monoclinic Y6BiAs2P3 in C2/m was studied in r2SCAN meta-GGA, where its bulk modulus equals 80 GPa.
PdSi4P4 in P1 was studied in r2SCAN meta-GGA, where its energy of formation equals -0.2 eV/atom.
Within r2SCAN meta-GGA, monoclinic Ba3Sn4Ge2 in C2/m is found to have an elastic constant (C44) of 43.0 GPa, an elastic constant (C55) of 27.0 GPa, an elastic constant (C66) of 17.0 GPa, an elastic constant (C15) of -17.7 GPa, an elastic constant (C25) of 6.0 GPa and an elastic constant (C35) of 1.8 GPa.
trigonal AgTeF6 in P-31c was studied in r2SCAN meta-GGA, where its permittivity at 633 nm (ε1) equals -0.85 and its permittivity at 633 nm (ε2) equals 2.6.
Hf3TaNi2 in Fmm2 was studied in r2SCAN meta-GGA, where its width of hyperbolic range equals 0.00 eV and its mean interband ε2 from 800 to 2500 nm equals 65.
Within r2SCAN meta-GGA, triclinic Rb2F13 in P-1 is found to have a magnetisation of 0.049 T.
tetragonal Ba2PoF2 in I4/mmm was studied in r²SCAN+rVV10, where its mean Bader basin volume (Ba) equals 26.1 Å³, its mean Bader basin volume (Po) equals 53.3 Å³ and its mean Bader basin volume (F) equals 15.4 Å³.
Within r²SCAN+rVV10, triclinic C16H24CoN2O14S2 in P-1 is found to have a magnetisation of 0.063 T.
Within r2SCAN meta-GGA, orthorhombic Ca3Al2Sn3 in Pnma is found to have a resistivity times mean free path along worst axis of 463 ×10⁻¹⁶ Ω m².
Within r2SCAN meta-GGA, orthorhombic KCoNp2S4 in Cmcm is found to have a quadrupole coupling size (Co) of 37.6 MHz and a highest NQR line (Co) of 8.05 MHz.
monoclinic Ca8IrIn2 in C2/m was studied in r2SCAN meta-GGA, where its nearest neighbours (Ca–Ir) equals 2.89 Å and its nearest neighbours (Ca–In) equals 3.23 Å.
C12H17NO3 in P-1 was studied in HSE06 hybrid DFT, where its computed band gap equals 6.1 eV.
Within r2SCAN meta-GGA, tetragonal Ti2Pt2Ag in P4/mbm is found to have a volume of 16 Å³/atom.
Hf6MnIr5 in Immm was studied in r2SCAN meta-GGA, where its computed band gap with spin-orbit coupling equals 0.00 eV.
Within r²SCAN+U, triclinic K4PuO5 in P-1 is found to have a magnetisation of 0.13 T.
Ca5Sn3F in I4/mcm was studied in r2SCAN meta-GGA, where its bulk modulus equals 42 GPa.